DFT results

orthorhombic La3Cu2Si3 (Cmcm), (170) facet by r²SCAN => specific surface energy 0.98 J m-2
monoclinic Y3U2O10 (C2/m) by r2SCAN+U (remark: the crystal is unstable) => energy cost of O2 loss 2.99 eV per molecule
Ag2MgSiTe4 (I-42m), Mn on Si's site by the study of a defect (r2SCAN+rVV10, along one configuration coordinate) => defect luminescence FWHM at 300 K 0.16 eV
Mn2NiPtSb2 (I-42d) by r²SCAN => theoretical density 9.06 g/cm^3, decomposition energy ΔE_d (compound minus competing phases) 8 meV atom⁻¹, cohesive energy (E_coh) 4.12 eV atom⁻¹, density of states at the Fermi level 0.31 per eV per atom
orthorhombic BeThN (Cmcm) by r²SCAN => magnetic moment 0.00 μ_B/atom
orthorhombic MgGa2GeN4 (Pmn2_1) by HSE06 => calculated minimum direct energy gap 3.68 eV
tetragonal Ca5Ni3 (I4/mcm) by revTPSS => theoretical density 3.23 g/cm^3, density of states at the Fermi level 0.64 per eV per atom
triclinic C18F16 (P-1) by r2SCAN+rVV10 => shear elastic modulus 5 GPa, tensile modulus 14 GPa
rhombohedral La4ZrN4 (R-3m), (10-17) facet by r²SCAN => specific surface energy 0.77 J m-2
monoclinic Zr2Mo2C3 (C2/m) by GGA-PBEsol => bulk modulus 216 GPa
tetragonal MoZnAl2 (I4/mmm) by r²SCAN => magnetic moment 0.00 μ_B/atom
monoclinic MnB2O4 (P2_1/c) by r2SCAN+U => shear elastic modulus 102 GPa, tensile modulus 257 GPa
tetragonal Zr4NbC5 (I4/mmm) by r²SCAN => shear elastic modulus 185 GPa, tensile modulus 444 GPa
monoclinic Hf15Cr16Si16 (Cm), no spin by r²SCAN => theoretical density 9.22 g/cm^3, cohesive energy (E_coh) 5.27 eV atom⁻¹, density of states at the Fermi level 0.449 per eV per atom
cubic Mg6MnO8 (Fm-3m) by r²SCAN => bulk modulus 152 GPa
CaLaAlO4 (I4mm) by HSEsol => calculated energy band gap 4.50 eV
Bi2MgO4 (C2/m) by r2SCAN+rVV10 => shear elastic modulus 38 GPa, tensile modulus 97 GPa
orthorhombic In2TiO5 (Pnma) by r²SCAN => theoretical density 6.23 g/cm^3, decomposition energy ΔE_d (compound minus competing phases) 0 meV atom⁻¹, cohesive energy (E_coh) 5.36 eV atom⁻¹ [measured: density 6.25 g/cm³ (measured density)]
tetragonal TaNb4Sb4 (I4/m), (120) facet by r²SCAN => specific surface energy 0.95 J m-2
V3MoO6 (Ia-3) by r2SCAN+U => V/N 10.9 A^3/atom
La11In8Ga12HfO48 (F222) by r2SCANh => calculated energy band gap 0.00 eV
monoclinic Hf2Te (C2/m) by r²SCAN => surface energy of the most stable facet and termination 0.51 J m-2, work function ϕ of the energetically favoured termination of the easiest-to-form crystal face 3.89 eV
Er3PdGe3 (C2/m) by r²SCAN => ΔE_f -1.00 eV atom⁻¹
monoclinic Bi4Mn3ScO12 (C2) by HSE06 => calculated minimum direct energy gap 2.37 eV